First-principles data

[rVV10] triclinic C₁₄H₁₀As₄ (P-1, no. 2): average electron effective mass = 0.57 m_0